When the gas-phase dissociative ionization e⁻ + NHtBu → (CH3)2CNH⁺ + CH3 + 2 e⁻ (parent molecule: tert-butylaminyl radical) is calculated with PBE0-D3(BJ)//ωB97X-D3(BJ) (remark: not checked against measurements), the thermodynamic threshold energy at 0 K is 9.55 eV. When the gas-phase reaction W(CO)5(py) → W(CO)4(py) + CO (py: pyridine) is calculated with ωB97M(2)//PBE0-D3(BJ) (remark: this method missed its lab check), the reaction enthalpy for bond cleavage at 298 K is 177.1 kJ/mol. When the gas-phase reaction [B(OtBu)3]2 → 2 B(OtBu)3 is calculated with r2SCAN-D4//PBE0-D3(BJ) (remark: not checked against measurements; the dimer is a loose pair), the reaction enthalpy for dissociation at 298 K is 23.7 kJ/mol. When AlCl3 adsorbed on GaN(0001), with three Cl for every four top Ga atoms (coverage 0.95 per nm², intact) is calculated with ωB97M-V//r2SCAN+rVV10 (remark: not checked against measurements; the slab has an unscreened polarization field; counts from the monomer, though the vapour can be largely dimers), the E_ad (negative values indicate attraction to the surface) is -0.60 eV.